Computed values

ordered Ta0.5Nb0.5N (space group #6) (Pm-type order, 33% pairs of dissimilar atoms) was studied in SevenNet-0 (machine-learned potential), where its E_rel (reference: Pmm2 ordering, 25% unlike pairs) equals -0.980 meV per atom.